| Compound | Space group | Case | Functional | Work function [eV] |
|---|---|---|---|---|
| PaPt3 | P63/mmc | (0001) surface, 7.5 Å film | DFT-PBEsol | 4.28 |